Computed values

monoclinic Sr16Sc31SbO64 (Cm)
functional: DFT-HSE06
calculated SOC-corrected band gap: 2.85 eV

PbSc16Ge15O56 (R-3m)
functional: DFT-HSE06
calculated SOC-corrected band gap: 4.75 eV

monoclinic PbCu16Cd7Si8Se24S8 (Cm)
functional: r2SCANh
calculated SOC-corrected band gap: 1.65 eV
density ρ: 5.25 g/cm3
formation energy with respect to competing phases: 15 meV/atom

triclinic Li4FeNbW2O12 (P1)
functional: DFT-HSE06
calculated SOC-corrected band gap: 3.68 eV

cubic Mg26SnSe27 (Fm-3m)
functional: r2SCANh
calculated SOC-corrected band gap: 2.45 eV
density ρ: 4.28 g/cm3
formation energy with respect to competing phases: 24 meV/atom

Tl8SeS7O24F8 (Cm)
functional: DFT-HSE06
calculated SOC-corrected band gap: 5.36 eV
density ρ: 4.83 g/cm3
formation energy with respect to competing phases: 4 meV/atom

Ga24ZrGe5O48 (P2/m)
functional: r2SCANh
calculated SOC-corrected band gap: 4.12 eV
density ρ: 5.65 g/cm3
formation energy with respect to competing phases: 15 meV/atom

triclinic Ga27As25N2 (P1)
functional: DFT-HSE06
calculated SOC-corrected band gap: 0.76 eV

PbSi26C27 (F-43m)
functional: r2SCANh
calculated SOC-corrected band gap: 2.16 eV
density ρ: 3.69 g/cm3
formation energy with respect to competing phases: 84 meV/atom

monoclinic Li23AgNb8O32 (Cm)
functional: DFT-HSE06
calculated SOC-corrected band gap: 4.17 eV
density ρ: 4.16 g/cm3
formation energy with respect to competing phases: 21 meV/atom

monoclinic Gd12TaNb3O28 (C2/m)
functional: DFT-HSE06
calculated SOC-corrected band gap: 4.24 eV

monoclinic PbMg15Nb32O96 (C2)
functional: DFT-HSE06
calculated SOC-corrected band gap: 3.51 eV

tetragonal YAg16Ga7B8S32 (I-4)
functional: r2SCANh
calculated SOC-corrected band gap: 2.71 eV
density ρ: 4.65 g/cm3
formation energy with respect to competing phases: 43 meV/atom

triclinic LiAg15Al16Se8S24 (P1)
functional: r2SCANh
calculated SOC-corrected band gap: 3.01 eV
density ρ: 4.10 g/cm3
formation energy with respect to competing phases: 4 meV/atom

monoclinic PbBi8Si7O28 (Cm)
functional: DFT-r2SCAN
calculated SOC-corrected band gap: 1.53 eV

triclinic Y36WMo5O72 (P-1)
functional: DFT-HSE06
calculated SOC-corrected band gap: 3.64 eV

monoclinic PrSc11Al12N24 (Pm)
functional: DFT-HSE06
remark: 4f levels left out
calculated SOC-corrected band gap: 3.94 eV

triclinic In17Mo3SbO36 (P1)
functional: DFT-HSE06
calculated SOC-corrected band gap: 2.00 eV
density ρ: 6.90 g/cm3
formation energy with respect to competing phases: 47 meV/atom

triclinic BaMg8Cd7O16 (P-1)
functional: r2SCANh
calculated SOC-corrected band gap: 2.89 eV
density ρ: 6.18 g/cm3
formation energy with respect to competing phases: 126 meV/atom

triclinic Bi15ScZr8O40 (P1)
functional: r2SCANh
calculated SOC-corrected band gap: 2.87 eV
density ρ: 8.90 g/cm3
formation energy with respect to competing phases: 66 meV/atom

Sr8BiAl11O24Se2 (P-4)
functional: DFT-HSE06
calculated SOC-corrected band gap: 3.57 eV
density ρ: 3.49 g/cm3
formation energy with respect to competing phases: 43 meV/atom

tetragonal Mg4Cd11ZnTe16 (I-42m)
functional: HSEsol
calculated SOC-corrected band gap: 1.63 eV
density ρ: 5.34 g/cm3
formation energy with respect to competing phases: 4 meV/atom

monoclinic Ba8W16SiO51(TeO3)7 (Cm)
functional: DFT-HSE06
calculated SOC-corrected band gap: 3.96 eV

triclinic Cs8Mg4MoO4(SeO4)7·24H2O (P1)
functional: DFT-HSE06
calculated SOC-corrected band gap: 6.23 eV